Calculations on MoCl5 adsorbed on a full inhibitor layer of (dimethylamino)trimethylsilane (bound by SiMe3(NMe2) → SiC3H9* + C2H6N*; 0.7 per nm²) on dried a-SiO<sub>2</sub> with strained, exposed Si sites and 1.4 free OH/nm² (1.45 nm² cell) with transition-state theory on HSE06-D3(BJ)//r2SCAN+rVV10 (remark: not checked against measurements; one patch of a glass that a learned potential made; the slab has a lower form; with estimated vibrations) yield an activation energy for molecular desorption from the Arrhenius equation at 400 °C of 0.85 eV, a log10 of the rate constant for non-dissociative desorption in s⁻¹ at 250 °C of 8.3, a log10 of the rate constant for non-dissociative desorption in s⁻¹ at 400 °C of 10.2 and a log10 of the rate constant for non-dissociative desorption in s⁻¹ at 550 °C of 11.3.
Calculations on an F atom (bonded to Al of the surface) of reacted XeF2 (split into Xe (with no bond to the surface) and 2 × F (on Al)) on amorphous Al<sub>2</sub>O<sub>3</sub> surface with F at an areal density of 7.2 atoms/nm² (coverage 0.90 per nm²) with r2SCAN ΔSCF on r2SCAN+rVV10 geometries (remark: not checked against measurements; one small patch, and a learned potential made the glass; the surface is metastable, as it has a lower form; other products may be lower) yield a chemical shift ΔE<sub>b</sub> of the fluorine 1s binding energy relative to fluorine bonded to xenon in XeF<sub>2</sub> vapour of -0.67 eV, a F 1s CLS in the initial-state approximation, relative to F bonded to Xe in isolated XeF<sub>2</sub> molecules of -1.12 eV and an electronic relaxation part of the fluorine 1s XPS shift, referenced to F attached to Xe in XeF<sub>2</sub> vapour of 0.45 eV.
Calculations on substitutional F at the O site in a-InGaZnO with In:Ga:Zn = 2:1:3 (at an O site originally bonded to Ga at 1.78 Å, Zn at 1.88 Å, Zn at 1.97 Å) with DD-PBE0 (remark: a learned potential made the glass; not checked against measurements; one site in one model) yield a transition level (+/-) below E<sub>c</sub> of -0.35 eV.
With ωB97M-V//ωB97X-D3(BJ), we obtain for the MoH(CO)<sub>2</sub>⁺ + CO dissociation channel of isolated MoH(CO)<sub>3</sub>⁺ (remark: not checked against measurements; a ground state's spin is unsure) a dissociation energy at 0 K of 1.55 eV.
With harmonic transition-state theory on r2SCAN+rVV10//rev-vdW-DF2, we obtain for CH<sub>3</sub>CH<sub>2</sub>C(O)CHCHCHCH* → CH<sub>3</sub>CHC(O)CHCHCHCH* + H* on Ni(111) (remark: the same calculation in rev-vdW-DF2 missed its lab check on barriers) a log10(k<sub>1</sub>/s⁻¹), forward step, T = 200 °C of 9.8, a log10(k<sub>1</sub>/s⁻¹), forward step, T = 300 °C of 10.3 and a log10(k<sub>1</sub>/s⁻¹), forward step, T = 400 °C of 10.7.
With B2GP-PLYP-D3(BJ)//ωB97X-D3(BJ), we obtain for the gas-phase dissociative ionization e⁻ + Hdmamp → CH3C(CH2)(CH3)OH + NMe2⁺ + 2 e⁻ (parent molecule: 1-dimethylamino-2-methyl-2-propanol) (remark: this method's mean absolute error is over its lab check's limit; a ground state's spin is unsure; the ion is taken intact, though it has a lower isomer) an E<sub>th</sub> (thermochemical, 0 K) of 12.10 eV.
With HSE06, we obtain for the Mg<sub>Al</sub> defect in w-aluminum nitride (remark: not checked against measurements) a luminescence band width at 300 K for capture of an electron by the defect with charge 0 of 0.57 eV.
With LC-ωPBE-D3(BJ)/SMD//B3LYP-D4 with no outer waters, we obtain for the conversion of aqueous [Cu(H<sub>2</sub>O)<sub>6</sub>]²⁺ to [Cu(C<sub>2</sub>H<sub>4</sub>NO<sub>2</sub>)(H<sub>2</sub>O)<sub>4</sub>]⁺ with uptake of one C<sub>2</sub>H<sub>4</sub>NO<sub>2</sub>⁻ and loss of 2 H<sub>2</sub>O (ligand, in any protonation state: glycinate) (remark: the same calculation in ωB97M-V/SMD missed its lab check; the method's mean absolute error on like measurements is 8.8 log units) a log10 K<sub>assoc</sub> at T = 25 °C of 20.7.
Calculations on Na2PdH2 (I4/mmm) (r2SCAN structure) with r2SCAN with spin–orbit coupling yield a ρλ along the a axis at constant λ of 56.5 ×10⁻¹⁶ Ω m², a ρ₀λ product along c (constant mean free path approximation) of 655 ×10⁻¹⁶ Ω m² and a ρλ product (constant mean free path, from the direction-averaged conductivity) of 81.2 ×10⁻¹⁶ Ω m².
Calculations on the reaction Si-H* + GaMe3 → Si-GaMe2* + CH4 (ligand exchange on a hydrogen-ended surface) on silicon (100)-(2×1) surface, dimer dangling bonds each saturated by one H (1.18 nm² cell) with HSE06-D3(BJ)//r2SCAN+rVV10 (remark: not checked against measurements) yield an activation energy from the adsorbed state of 1.08 eV, an energy of the transition state above the separated reactants of 0.53 eV, an activation energy of the reverse reaction starting from the adsorbed products of 1.78 eV and a max(E<sub>j</sub> − E<sub>i</sub>) over all states i and later states j of the reaction path, including the desorbed state of 1.08 eV.
With RPBE//rev-vdW-DF2, we obtain for H<sub>2</sub>* on CH<sub>2</sub>CHCH<sub>2</sub>-precovered Ir(111), 2.9 CH<sub>2</sub>CHCH<sub>2</sub> nm⁻² (1.03 nm² cell) (remark: the same calculation in rev-vdW-DF2 missed its lab check on clean surfaces) a ΔE<sub>ads</sub> (negative for stable adsorption) of 0.07 eV and an E<sub>ads</sub> − E<sub>ads</sub>(clean surface), positive if weaker of 0.05 eV.
Calculations on rs-AlN doped with 12.5% O (anion-site basis) and containing 4.17% compensating cation vacancies (cation-site basis) (stress-free, Al46N42O6 cell) with PBEsol (remark: not checked against measurements) yield an a-axis length of 4.037 Å.
With LAK on r2SCAN geometries, we obtain for an In atom (neighbours O at 2.15, 2.21, 2.30 and 2.31 Å; nearest metal Zn at 3.13 Å; 2.02 Å from the defect) with the most spin in its sphere at an O vacancy (charge +1; the missing O was bonded to 2 In and 1 Zn; nearest metals In at 2.0 Å, Zn at 2.1 Å, In at 2.3 Å, In at 3.1 Å and Zn at 3.8 Å) in amorphous In-Zn mixed oxide with a molar In-to-Zn ratio of 1:1 (remark: a learned potential made the glass; it may ionize in a larger cell; this form is never the stable one in HSE06) an atomic s spin population ρ<sub>s</sub> in the PAW sphere of 0.173 electrons, a n<sub>p</sub>↑ − n<sub>p</sub>↓ within the atomic PAW sphere of 0.085 electrons and a l = 2 spin population in the atom's PAW augmentation sphere of -0.003 electrons.
Calculations on the gas-phase reaction WOI2 → WOI + I with optB88-vdW//PBE0-D3(BJ) (remark: not checked against measurements) yield an enthalpy change for the reaction at 298 K of 324.7 kJ/mol.
Calculations on gadolinium-doped ZrO<sub>2</sub> in the polar Pca2_1 phase, Gd on 6.25% of cation sites with compensating V_O on 1.56% of O sites (clamped to the polar phase's (111) plane at -1% biaxial strain, in its own lowest orientation, one quasi-random Zr30Gd2O63 cell) with PBEsol (remark: not checked against measurements) yield a total energy relative to the ferroelectric orthorhombic (Pca2_1) film of -0.7 meV per formula unit.
Calculations on the gas-phase dissociation Mo(EtCp)(CO)(NO)⁺ → Mo(EtCp)(NO)⁺ + CO with ωB97M-V//ωB97X-D3(BJ) (remark: not checked against measurements; the double hybrid and the other functionals disagree; spin-contaminated) yield a dissociation energy at 0 K of 1.47 eV.
Calculations on a near-interface Ge dangling bond with three Ge back-bonds at GeO<sub>2</sub>/Ge(001) (1.5 Å into the Ge from interface 2, total charge 0, reaction: Ge• + H2 → Ge-H + H) with LC-ωPBE + transition-state theory with a kT/h prefactor (remark: one path at one site in one model; the released atom ends up bonded, not free; more than one step, with one saddle converged; not checked against measurements) yield a log10(k<sub>forward</sub> [s⁻¹]), ZPE included, at 125 °C of -5.1 and a log10(k<sub>forward</sub> [s⁻¹]), ZPE included, at 400 °C of 2.5.
Calculations on the Σ = 3 asymmetrical [1-10] tilt boundary (77-2)/(1 1 10) in b.c.c. molybdenum with r²SCAN yield a distance from the center of the largest interstitial hole to the nearest nucleus of 2.12 Å.
With r²SCAN, we obtain for the Σ19 (532)[-111] symmetric tilt grain boundary in fcc Ag (remark: this method missed its lab check) a grain boundary formation energy of 0.545 J/m^2 and an excess volume per unit area of 0.29 Å.
Calculations on the reaction CH3C(CH2)CH2* → tmm* + H* on Mo/N-terminated β-Mo2N(001) (tmm: trimethylenemethane) with harmonic transition-state theory on r2SCAN+rVV10//rev-vdW-DF2 (remark: the same calculation in rev-vdW-DF2 missed its lab check on barriers) yield a log10(k<sub>1</sub>/s⁻¹), forward step, T = 200 °C of 10.4, a log10(k<sub>1</sub>/s⁻¹), forward step, T = 300 °C of 10.8 and a log10(k<sub>1</sub>/s⁻¹), forward step, T = 400 °C of 11.1.
With HSE06, we obtain for LaBi (Fm-3m) (r2SCAN structure) (remark: without dispersion, so weakly bound layers or chains may lie too far apart; its Fermi surface is small, so slight doping could change this greatly) an average Fermi velocity of 5.72 ×10⁵ m/s.
With r²SCAN, we obtain for a Ga atom (neighbours O at 1.84, 1.85 and 1.88 Å; nearest metal Ga at 2.88 Å; 1.62 Å from the defect) with the most spin in its sphere at an O vacancy (charge +1; the missing O was bonded to 2 Ga and 1 Zn; nearest metals Ga at 1.6 Å, Zn at 2.0 Å, Ga at 2.5 Å, Zn at 2.9 Å and Ga at 3.1 Å) in amorphous Ga-Zn mixed oxide with a molar Ga-to-Zn ratio of 2:1 (remark: not checked against measurements; a learned potential made the glass; this method's Ga and In couplings were 30 to 70% too small in two measured radicals; the isotropic part lacks core polarization; this form is never the stable one in HSE06) an isotropic component of the ⁶⁹Ga hyperfine coupling tensor of 2485 MHz, a smallest-magnitude principal value of the ⁶⁹Ga hyperfine tensor of 2405 MHz, a ⁶⁹Ga hyperfine tensor eigenvalue of second-largest magnitude of 2407 MHz and a principal ⁶⁹Ga hyperfine coupling constant of largest magnitude of 2643 MHz.
Calculations on gaseous GaMe3(SMe2) (name: (dimethyl sulfide)trimethylgallium) with B2GP-PLYP-D3(BJ)//ωB97X-D3(BJ) (remark: not checked against measurements; not a one-electron transition, so may not be a spectrum's first strong band) yield a vertical detachment energy of the anion (weakly bound fragments) of 3.36 eV.
Calculations on h-BN-like ZnO with 50% Mg substitution on the cation sublattice, layers constrained to be planar (clamped to the wurtzite phase's (0001) plane at +3% biaxial strain, one quasi-random Zn24Mg24O48 cell) with r²SCAN (remark: not checked against measurements) yield an a-axis length of 3.352 Å and a unit-cell dimension along the c axis of 4.447 Å.
With binary-encounter-Bethe (BEB) theory on Hartree-Fock orbitals with an ωB97M-V threshold, we obtain for gaseous Mo(tBu)Cl5 (name: (tert-butyl)pentachloromolybdenum) (remark: not checked against measurements; Hartree-Fock's electronic state may differ from DFT's) a Maxwell-averaged electron ionisation rate coefficient ⟨σv⟩ at T<sub>e</sub> = 2 eV of 5.1e-16 m³/s, a Maxwell-averaged electron ionisation rate coefficient ⟨σv⟩ at T<sub>e</sub> = 3 eV of 4.8e-15 m³/s, a Maxwell-averaged electron ionisation rate coefficient ⟨σv⟩ at T<sub>e</sub> = 5 eV of 3.5e-14 m³/s and a Maxwell-averaged electron ionisation rate coefficient ⟨σv⟩ at T<sub>e</sub> = 10 eV of 1.9e-13 m³/s.
Calculations on gaseous Ag2(thd)2(PEt3)2 (from the crystal with space group P-1, 2 formula units per primitive cell) with rev-vdW-DF2 yield a dipole moment of 4.12 D, an average silver–oxygen bond length of 2.236 Å, an average silver–phosphorus bond length of 2.312 Å and a mean Ag-Ag bond length of 2.900 Å.
With scalar-relativistic r2SCAN, we obtain for a single gas-phase pair of neutral Ca and Y atoms (lowest electronic state found, positive if the Y end is positive) a dipole moment at a separation of 1.2 Å of 0.17 D, a dipole moment at a separation of 1.3 Å of 0.06 D, a dipole moment at a separation of 1.4 Å of -0.22 D, a dipole moment at a separation of 1.5 Å of -0.53 D, a dipole moment at a separation of 1.6 Å of -0.77 D and a dipole moment at a separation of 1.8 Å of -0.92 D.
Calculations on the etch step H2O2(g) → H2O (near the surface, with no covalent bond to it) + O (on the site's neighbour Si and a further Ge), with the surface's Si-Ge parted (the first reaction of H2O2 near the Si-Si back bond of (*Ge)(*GeH)(*Si)SiH) on Si0.5Ge0.5(100)-(2×1), with one H on each dimer atom (at a site with one Si that starts bonded to Si at 2.36, Si at 2.36, Si at 2.39 and Ge at 2.41 Å, 1.22 nm² cell) with RPBE//r2SCAN+rVV10 (remark: not checked against measurements; one random arrangement of the alloy) yield a reactant adsorption energy (negative if bound) of 0.15 eV and an E<sub>rxn</sub> (product minus isolated reactants) of -3.28 eV.
With r2SCAN molecular dynamics, we obtain for the recoil ejection of F from the surface of initially clean W(110) surface with F at a coverage of 7.1 × 10¹⁴ cm⁻² (kick along the outward normal to the F atom, which has 2 F-W bonds to the surface and is outermost, 0.85 nm² cell at 0 K, one trajectory after a recoil of 5.525 eV) a peak pull-back force F<sub>max</sub>(F) of 2.94 eV/Å, an upward displacement of the F atom at maximum force of 0.62 Å, an exit angle relative to the surface normal as the fluorine breaks free of 4 °, a lateral kinetic energy of the F atom as it clears the surface of 0.01 eV, a total kinetic energy of the slab atoms at the moment the F comes clear of 0.13 eV and a Δr<sub>max</sub> of the slab atoms as the ejected F comes clear of 0.09 Å.
With r2SCAN with half a core hole, we obtain for the mean spectrum of 8 random O atoms in amorphous InGaZnO<sub>4</sub> quenched at 270 K/ps (defect-free, quenched sample 4, 1 eV broadening, energy scale calibrated to ZnO's measured peak) (remark: such values missed their lab check; a learned potential made the glass) an oxygen K-edge XAS onset (0.25 Mb cross-section threshold) of 531.66 eV, a centroid energy of the O K-edge absorption spectrum between 528 and 548 eV of 538.70 eV, an O K-edge XAS peak position (1st of 2 peaks) of 535.5 eV and an O K-edge absorption peak energy (2nd of 2 peaks) of 539.1 eV.
With HSE06 ΔSCF on r2SCAN geometries, we obtain for the metal atom (of those within 4 Å) whose 1s level changes most at an O vacancy (charge +2) in amorphous In-Ga mixed oxide with a molar In-to-Ga ratio of 1:1 (remark: not checked against measurements; a learned potential made the glass; without the cell's charged background, about 0.2 eV higher per unit of positive charge; some sites include a lasting rearrangement of the glass) a mean Ga 2p core-level binding-energy shift over 6 Ga sites (relative to the Ga mean in the defect-free film) of -0.02 eV, a Ga 2p XPS binding-energy shift from the element's average in the defect-free film (lowest of 6 sites occupied by Ga) of -0.71 eV, a Ga 2p binding energy minus its mean over Ga atoms in the defect-free film, highest of 6 sites where the atom in question is Ga of 0.61 eV, a mean In 3d core-level binding-energy shift over 10 In sites (relative to the In mean in the defect-free film) of 0.23 eV, an In 3d XPS binding-energy shift from the element's average in the defect-free film (lowest of 10 sites occupied by In) of -0.68 eV and an In 3d binding energy minus its mean over In atoms in the defect-free film, highest of 10 sites where the atom in question is In of 0.96 eV.
Calculations on gaseous InHMeCl (name: chlorohydrido(methyl)indium) with CCSD(T)//ωB97X-D3(BJ) (remark: not checked against measurements) yield an IE_v of 10.26 eV, an IP_ad of 9.35 eV, a VEA of 0.16 eV, an electron affinity (adiabatic) of 0.94 eV and an anion VDE of 1.83 eV.